First-principles data

## LaZr3N5 [C2/m], (001) surface
r2SCAN results
remark: may be polar
γ_surf: 1.6 J/m2

## (011)-oriented orthorhombic lead hafnium oxide surface [Pbam]
r2SCAN results
γ_surf: 1.1 J/m2

## Mg3Hg4Si3S13 [P-43n], (111) surface
r2SCAN+rVV10 results
remark: perhaps lowered by a distortion
γ_surf: 0.2 J/m2

## (112)-oriented monoclinic CaSn(PO4)2 surface [C2/m]
r2SCAN results
γ_surf: 1.0 J/m2

## (001)-oriented orthorhombic Ta6Mo5Pt surface [Immm]
r2SCAN results
γ_surf: 2.8 J/m2

## (103)-oriented orthorhombic UTaC2 surface [Pnma]
r2SCAN results
γ_surf: 2.6 J/m2

## (111)-oriented orthorhombic Pt5Zn3 surface [Cmmm]
r2SCAN results
γ_surf: 1.8 J/m2

## CaSc4InN3 [Cmcm], (010) surface
r2SCAN results
γ_surf: 0.3 J/m2

## Zn2Sn3Ta2O13 [P-1], (001) surface
r2SCAN results
γ_surf: 1.1 J/m2

## Ge3SiO8 [P3221], (20-21) surface
r2SCAN results
γ_surf: 1.2 J/m2

## (010)-oriented orthorhombic AcHfPS2 surface [Pnma]
r2SCAN+rVV10 results
γ_surf: 0.9 J/m2

## (310)-oriented orthorhombic GeTa4Te4 surface [Ibam]
r2SCAN+rVV10 results
γ_surf: 0.2 J/m2

## (101)-oriented tetragonal Sr2TiGeO6 surface [P4/mmm], another cut
r2SCAN results
remark: may be polar
γ_surf: 1.5 J/m2

## (20-23)-oriented hexagonal Zr15WN16 surface [P-6m2]
r2SCAN results
γ_surf: 2.0 J/m2

## (0001)-oriented rhombohedral KZr3O2N2 surface [R3m]
r2SCAN results
γ_surf: 0.3 J/m2

## (0001)-oriented rhombohedral RbCrGeSe2S2 surface [R3]
r2SCAN results
γ_surf: 0.1 J/m2

## (100)-oriented orthorhombic NdBCSe surface [Cmce]
r2SCAN+rVV10 results
γ_surf: 0.4 J/m2

## Ta15C13 [Immm], (001) surface
r2SCAN results
γ_surf: 1.5 J/m2

## (11-26)-oriented rhombohedral BHS surface [R3m]
r2SCAN+rVV10 results
γ_surf: 0.4 J/m2

## SiSF2 [Amm2], (010) surface
r2SCAN+rVV10 results
γ_surf: 0.1 J/m2

## (001)-oriented monoclinic Cu2CdGeO4 surface [C2/c]
r2SCAN results
γ_surf: 0.6 J/m2

## (110)-oriented tetragonal MgAu2 surface [I4/mmm]
r2SCAN results
γ_surf: 0.8 J/m2

## (001)-oriented monoclinic SnTaO3 surface [C2]
r2SCAN results
γ_surf: 0.5 J/m2

## (010)-oriented monoclinic Eu4WO7 surface [P21]
r2SCAN results
γ_surf: 0.9 J/m2